Calculated properties

compound, system, method, remark, "change in vacuum level on surface modification, aligned to the potential in the slab interior [eV]"
initially bare rutile-phase SnO2(110) with O replaced by Br (2 Br per O) at an areal density of 1.6 O nm⁻², 1.29 nm² cell, r2SCAN+rVV10, sensitive to the slab's thickness, 0.11
"initially bare GaN(10-10), after adsorbing 9.1 HBr per nm²", 0.99 nm² cell, rev-vdW-DF2//r2SCAN+rVV10, "a rebuilt layer, which a real surface needn't reach", 1.58
free-OH-terminated a-SiO2 with 5.5 HF/nm² adsorbed (rearranged structure), 1.45 nm² cell, HSE06//r2SCAN+rVV10, "a rebuilt layer, which a real surface needn't reach; one patch of a glass that a learned potential made", 0.58
"Si(111), with one OH on each top Si atom, after replacing 7.8 OH per nm² by F", 1.15 nm² cell, r2SCAN+rVV10, this method missed its lab check on level shifts, 2.27
"Ge(111), with one H on each top Ge atom, after replacing 2.4 H per nm² by F", 1.25 nm² cell, r2SCAN+rVV10, this method missed its lab check on level shifts, 0.92
restructured bare (001) surface of monoclinic ZrO2 following uptake of 5.6 HF per nm², 1.07 nm² cell, HSE06//r2SCAN+rVV10, "a rebuilt layer, which a real surface needn't reach", -0.66
"(001) surface of monoclinic WO3, bare at first, after ligand exchange of 3.7 O per nm² at a ratio of 2 Cl per O", 1.08 nm² cell, rev-vdW-DF2//r2SCAN+rVV10, -, 0.29
"initially bare α-MoO3(010), after replacing 0.8 O per nm² by S", 1.29 nm² cell, r2SCAN+rVV10, the slab may be too thin, -0.20
"initially bare rutile GeO2(110), after adsorbing 8.4 HF per nm²", 1.07 nm² cell, rev-vdW-DF2//r2SCAN+rVV10, sensitive to the slab's thickness, -0.01
"β-Si3N4(10-10) terminated by 4.5 NH2 and 4.5 NH per nm², after substitution of 4.5 NH2 per nm² by F", 1.32 nm² cell, r2SCAN+rVV10, -, 1.79
"initially bare monoclinic HfO2(-111), after adsorbing 5.3 HF per nm²", 1.31 nm² cell, RPBE//r2SCAN+rVV10, "a rebuilt layer, which a real surface needn't reach", 0.09
"hydroxylated MgO(111), with 13.1 bridging OH per nm², after replacing 13.1 OH per nm² by F", 0.92 nm² cell, HSE06//r2SCAN+rVV10, -, 4.40
"rearranged, fluorinated (10-10) surface of wurtzite ZnO with fluorine on it, after adsorbing 0.7 molecules of HF per square nanometer", 1.34 nm² cell, RPBE//r2SCAN+rVV10, "a rebuilt layer, which a real surface needn't reach", -0.03
"initially bare rutile TiO2(110), after replacing 7.8 O per nm² by S", 1.15 nm² cell, HSE06//r2SCAN+rVV10, sensitive to the slab's thickness, 0.65
"diamond(100)-(2×1), with one H on each dimer atom, after adsorbing 2.0 O per nm²", 1.01 nm² cell, RPBE//r2SCAN+rVV10, "a rebuilt layer, which a real surface needn't reach; r2SCAN+rVV10 missed its lab check on level shifts", 0.30
"amorphous Si2N2O with 1.7 NH2, 3.4 OH and 3.4 NH per nm², after adsorbing 0.8 HF per nm²", 1.18 nm² cell, r2SCAN+rVV10, "a rebuilt layer, which a real surface needn't reach; one patch of a glass that a learned potential made; the starting surface has a lower form", 0.12
"initially bare hexagonal La2O3(0001), after adsorbing 7.5 HF per nm²", 1.20 nm² cell, HSE06//r2SCAN+rVV10, "a rebuilt layer, which a real surface needn't reach", -2.20
initially clean bixbyite Y2O3(111) after adsorption of 9.3 HCl/nm², 1.94 nm² cell, rev-vdW-DF2//r2SCAN+rVV10, "a rebuilt layer, which a real surface needn't reach", 1.36
"a rearranged form of fluorinated α-Al2O3(1-102), with terminal F and bridging F, after adsorbing 3.3 HF per nm²", 1.22 nm² cell, RPBE//r2SCAN+rVV10, "a rebuilt layer, which a real surface needn't reach", 0.76
"a rearranged form of hydroxylated tetragonal SrTiO3(001), SrO-ended, with OH that bridge two Sr and lattice OH, after adsorbing 1.7 HCl per nm²", 1.21 nm² cell, RPBE//r2SCAN+rVV10, "a rebuilt layer, which a real surface needn't reach", 0.96
9.8 Cl atoms nm⁻² on initially bare Si0.5Ge0.5(100) with p(2×2) buckled dimers, 1.23 nm² cell, r2SCAN+rVV10, "a rebuilt layer, which a real surface needn't reach; one random arrangement of the alloy; this method missed its lab check on level shifts", 0.32
"F-covered AlN(10-10) at a coverage of 8.6 F atoms/nm², starting from the clean surface", 0.93 nm² cell, r2SCAN+rVV10, "a rebuilt layer, which a real surface needn't reach", 3.26
"H-covered GaAs(110) at a coverage of 17.7 H atoms/nm², starting from the clean surface", 1.35 nm² cell, HSE06//r2SCAN+rVV10, "a rebuilt layer, which a real surface needn't reach; r2SCAN+rVV10 missed its lab check on level shifts", -0.69
"initially bare 4H-SiC(11-20), after adsorbing 0.9 HCl per nm²", 1.07 nm² cell, RPBE//r2SCAN+rVV10, r2SCAN+rVV10 missed its lab check on level shifts, 0.08